According to DFT (r2SCAN), Ga2 Ge1 Rb2 Si1 (space group P$\bar{6}$m2, no. 187) (remark: doubtful: the gap is so narrow that the bands may be inverted) has a hole mass (harmonic mean over directions) of 0.083 m_e.

At the hybrid DFT (HSE06) level, nickel carbodiimide (space group R$\bar{3}$m, no. 166) shows a hole mass (harmonic mean over directions) of 0.653 m_e and a largest spin moment on one atom of 1.658 μB.

At the r²SCAN+rVV10 level, As1 Na1 O5 Zr1 (space group C2/c, no. 15) (remark: doubtful) shows a hole mass (harmonic mean over directions) of 0.863 m_e.

At the DFT (r2SCAN) level, Cd6 S2 Se1 Te3 (space group Cm, no. 8) shows a hole mass (harmonic mean over directions) of 0.287 m_e, a highest zone-centre vibration of the computed cell of 258.7 cm⁻¹ and an energy of mixing from Cd6S5Se and Cd6Te5Se in the P31m structure of 17.57 meV/atom.

According to mTASK, As5 Ga3 In2 (space group Imm2, no. 44) has a hole mass (harmonic mean over directions) of 0.132 m_e.

At the DFT (PBEsol) level, Bi1 La1 Na2 S2 Te2 (space group P2/m, no. 10) (remark: doubtful: two programs disagree under PBEsol) shows a hole mass (harmonic mean over directions) of 0.497 m_e.

At the DFT (PBEsol) level, strontium metaphosphate (space group P$\bar{3}$1m, no. 162) (remark: doubtful) shows a hole mass (harmonic mean over directions) of 5.315 m_e.

According to DFT (PBEsol), Cu1 Rb1 Se2 Zn1 (space group Cmme, no. 67) (remark: doubtful) has a hole mass (harmonic mean over directions) of 1.020 m_e.